Computed values

When the initial uptake of GeH4 with no inhibitor on bare Ge(100)-p(2x2) slab with buckled dimers compared with an amorphous SiO<sub>2</sub> slab terminated by 4.1 OH per nm² (precursor gas at 10 Pa) is calculated with transition-state theory on optB88-vdW//r2SCAN+rVV10 (no better than guessing on published processes) (remark: r2SCAN+rVV10 missed its lab check on sticking probabilities; first steps on ideal surfaces, not a film's selectivity; one patch of a glass that a learned potential made; the limits are for a further step that takes 1 s or no time; the reference surface relaxed to a lower form; the slab has a lower form; this approach missed its lab check on selectivity; uptake on bare Ge may be too low), the lower bound on log10 of the uptake rate on bare germanium relative to SiO<sub>2</sub> at 400 °C is 5.7, the lower bound on log10 of the uptake rate on bare germanium relative to SiO<sub>2</sub> at 500 °C is 3.4, the lower bound on log10 of the uptake rate on bare germanium relative to SiO<sub>2</sub> at 600 °C is 1.7, the log₁₀ of the bare Ge to SiO<sub>2</sub> uptake-rate ratio at 400 °C (upper limit) is 7.7, the log₁₀ of the bare Ge to SiO<sub>2</sub> uptake-rate ratio at 500 °C (upper limit) is 6.8 and the log₁₀ of the bare Ge to SiO<sub>2</sub> uptake-rate ratio at 600 °C (upper limit) is 6.1.